First-principles data

C14H8S6 (#14) (at 3 GPa) was studied in rVV10, where its electron effective mass equals 1.69 electron masses.
AlCoFe (#156) was studied in PET-OMat-S (machine-learned potential), where its volume equals 12 Å³ per atom.
C8H5FN2O6 (#2) was studied in r2SCAN+D3(BJ), where its volume equals 10 Å³ per atom.
C4H5N3S (#2) was studied in GLLB-SC, where its calculated smallest direct gap equals 5.831 eV.